{"formula": "N on O's site near the interface of amorphous Al2O3 on amorphous InGaZn4O7", "case": "6.4 Å into the amorphous InGaZn4O7 from interface 1, at a site bonded to 1 Ga + 1 In + 2 Zn", "xc": "HISS", "remark": "one site in one model; a metastable level in HSE06; the same calculation in HSE06 missed its lab check", "trap energy ET − EV for the 0/-1 transition, with respect to the a-InGaZn₄O₇ valence band [eV]": 1.41}
{"formula": "silver interstitial close to the amorphous HfO₂/amorphous InGaZn₄O₇ interface", "case": "3.7 Å from interface 2 on the a-InGaZn₄O₇ side, q = +5: 4 O neighbours, q = +1: 3 O + 3 Zn neighbours", "xc": "HISS", "remark": "one site in one model; a metastable level in HSE06; the glass itself may hold the carrier; includes a wider rearrangement of the stack; the defect moves or rebonds away from this site; its depth differs with its charge", "trap energy ET − EV for the +2/+1 transition, with respect to the a-InGaZn₄O₇ valence band [eV]": 0.98}